Sc4ZrCo [C2/m]; r2SCAN meta-GGA; Bader partial charge averaged over Sc sites: 1.04 e; Bader partial charge averaged over Zr sites: -1.61 e; Bader partial charge averaged over Co sites: -2.54 e
C7H6BrNO [P21/c]; r²SCAN+rVV10; Bader partial charge averaged over C sites: 0.08 e; Bader partial charge averaged over H sites: 0.17 e; Bader partial charge averaged over O sites: -0.77 e; Bader partial charge averaged over N sites: -0.68 e; Bader partial charge averaged over Br sites: -0.10 e
NdNi4Cd [F-43m]; r2SCAN meta-GGA; Bader partial charge averaged over Nd sites: 1.39 e; Bader partial charge averaged over Ni sites: -0.37 e; Bader partial charge averaged over Cd sites: 0.10 e
VMnFeRu [F-43m]; r2SCAN meta-GGA; Bader partial charge averaged over V sites: 1.02 e; Bader partial charge averaged over Mn sites: 0.46 e; Bader partial charge averaged over Fe sites: -0.28 e; Bader partial charge averaged over Ru sites: -1.20 e
Ba3Pt8Zn [R3m]; r2SCAN meta-GGA; Bader partial charge averaged over Ba sites: 1.26 e; Bader partial charge averaged over Pt sites: -0.52 e; Bader partial charge averaged over Zn sites: 0.40 e
YSc2Ga6 [P6/mmm]; r2SCAN meta-GGA; Bader partial charge averaged over Y sites: 1.50 e; Bader partial charge averaged over Sc sites: 1.46 e; Bader partial charge averaged over Ga sites: -0.74 e
La2CoCu [Amm2]; r2SCAN meta-GGA; Bader partial charge averaged over La sites: 1.09 e; Bader partial charge averaged over Co sites: -1.12 e; Bader partial charge averaged over Cu sites: -1.05 e
La2CuZn3Ga4 [P-4m2]; r2SCAN meta-GGA; Bader partial charge averaged over La sites: 1.48 e; Bader partial charge averaged over Cu sites: -0.43 e; Bader partial charge averaged over Zn sites: -0.32 e; Bader partial charge averaged over Ga sites: -0.39 e